{"formula": "interstitial H in a stack of monoclinic HfO2(010) between Mo(110) electrodes with 5.6 more O per nm²", "case": "4.1 Å from the electrode's outer plane at interface 1, in the monoclinic HfO2, 9.4×10¹³ per cm²", "xc": "HSE", "remark": "one site in one model; the defect moves or rebonds away from this site", "number of electrons donated to the metal gate by the defect, Bader partitioning": -0.41, "nearest-neighbor distance of the H atom, to Hf [angstrom]": 2.12, "net atomic charge of H from Bader analysis [e]": -0.62}
{"formula": "H interstitial in a TaN(001)/amorphous SiO2/TaN(001) stack containing 4.0 additional O per nm²", "case": "8.2 Å from the electrode's outer plane at interface 1, in the amorphous SiO2, 8.0×10¹³ per cm²", "xc": "LAK", "remark": "one site in one model", "number of electrons donated to the metal gate by the defect, Bader partitioning": -0.63, "net atomic charge of H from Bader analysis [e]": -0.72}
{"formula": "La on Al's site in a stack of amorphous Al2O3 between TiN(001) electrodes with 5.2 more O per nm²", "case": "3.6 Å from the electrode's outer plane at interface 1, in the amorphous Al2O3, at a site bonded to 1 N + 5 O, 8.6×10¹³ per cm²", "xc": "r²SCAN", "remark": "one site in one model; the defect moves or rebonds away from this site", "number of electrons donated to the metal gate by the defect, Bader partitioning": -0.15, "nearest-neighbor distance of the La atom, to O [angstrom]": 2.3, "net atomic charge of La from Bader analysis [e]": 2.22}
{"formula": "Nb_Hf in the TiN(001)/m-HfO2(010)/TiN(001) stack", "case": "3.1 Å from the electrode's outer plane at interface 1, in the monoclinic HfO2, at a site bonded to 7 O, 9.4×10¹³ per cm²", "xc": "GGA-PBEsol", "remark": "one site in one model; includes another atom's leaving its site", "number of electrons donated to the metal gate by the defect, Bader partitioning": 0.00, "net atomic charge of Nb from Bader analysis [e]": 2.43}
{"formula": "interstitial N in a stack of amorphous Al2O3 between Mo(110) electrodes", "case": "1.3 Å from the electrode's outer plane at interface 1, 8.9×10¹³ per cm²", "xc": "HSE", "remark": "one site in one model", "number of electrons donated to the metal gate by the defect, Bader partitioning": -1.03, "net atomic charge of N from Bader analysis [e]": -1.96}
{"formula": "O interstitial in an O-enriched TiN(001)/a-Ta2O5/TiN(001) stack (+5.2 O/nm²)", "case": "1.8 Å from the electrode's outer plane at interface 2, 8.6×10¹³ per cm²", "xc": "r²SCAN", "remark": "one site in one model; includes another atom's leaving its site", "number of electrons donated to the metal gate by the defect, Bader partitioning": -1.36, "nearest-neighbor distance of the O atom, to Ti [angstrom]": 1.81, "net atomic charge of O from Bader analysis [e]": -1.04}
{"formula": "V_O defect in the Ti3AlC(001)–a-HfO2–Ti3AlC(001) sandwich", "case": "3.8 Å from the electrode's outer plane at interface 1, in the amorphous HfO2, at a site bonded to 4 Hf, 7.2×10¹³ per cm²", "xc": "HSE", "remark": "one site in one model; includes a false magnetism of the electrode", "number of electrons donated to the metal gate by the defect, Bader partitioning": 0.00, "shortest distance across the vacancy, Hf-Hf [angstrom]": 3.18}
{"formula": "La_Al substitution in the W(110)/amorphous Al2O3/W(110) sandwich containing 6.2 extra O per nm²", "case": "9.5 Å from the electrode's outer plane at interface 1, in the amorphous Al2O3, at a site bonded to 5 O, 8.8×10¹³ per cm²", "xc": "HSE", "remark": "one site in one model; unstable Bader basins", "number of electrons donated to the metal gate by the defect, Bader partitioning": 0.01, "net atomic charge of La from Bader analysis [e]": 2.20}